Simulation summary

Formula  Space group  System  Theory  Work function [eV]
(100)-oriented tetragonal ordered LaIn$_{0.5}$Ga$_{0.5}$ surface  #123  terminated by half a plane of InGa, with 2 La beneath  r2SCAN  3.5